Calculated properties

PBEsol run on BaAg2Si2 (I4/mmm), -1% biaxial strain in the (110) plane finished: softest optical mode frequency at q = 0 (negative if unstable) = 70.11 cm^-1
vdW-DF-cx run on CdInF₃ (Pm-3m, cubic) finished: softest optical mode frequency at q = 0 (negative if unstable) = -74.79 cm^-1
PBEsol run on InBiO₂S (P4mm, tetragonal), on the lattice of BiGaO2S finished: static relative permittivity = 22.5
r2SCAN run on Al₄Ga₃Sb₇ (I-4m2, tetragonal) finished: formation energy per atom = -0.25 eV atom⁻¹
PBEsol run on CrSrGe (P4/nmm, tetragonal) (remark: not the ground state) finished: bulk modulus B = 44 GPa
M08-SO run on Ag₂B₂Te₂SSe (C2, monoclinic) finished: theoretical VBM–CBM gap = 3.64 eV
r2SCAN run on NiRh₂Ti (P4/mmm, tetragonal) finished: density of electronic states g(E) within roughly 0.2 eV on either side of the Fermi level = 0.859 states/eV per atom, ⟨vF⟩ = 3.518 10⁵ m/s
HSE06 run on RuAu3 (P-6m2) (remark: doubtful: it includes the strain energy of another functional's geometry) finished: formation energy per atom = 0.25 eV atom⁻¹
SevenNet-0 (machine-learned potential) run on CuNi₂Co (P4/mmm, tetragonal) finished: isotropic shear modulus μ (Hill approximation) = 54.39 GPa, Hill-averaged Young's modulus = 148.3 GPa, stiffness matrix element C11 = 293.7 GPa, stiffness matrix element C12 = 112.6 GPa, stiffness matrix element C13 = 155.0 GPa, stiffness matrix element C33 = 204.2 GPa
PBEsol run on BaSb (P-6m2, hexagonal) finished: softest optical mode frequency at q = 0 (negative if unstable) = 79.88 cm^-1
optB88-vdW run on alpha-stannous oxide (P4/nmm, tetragonal), -2% uniaxial strain along [110] finished: softest optical mode frequency at q = 0 (negative if unstable) = 105.7 cm^-1
HSEsol run on Li₂RbCsTe₂ (P4mm, tetragonal) finished: theoretical VBM–CBM gap = 3.02 eV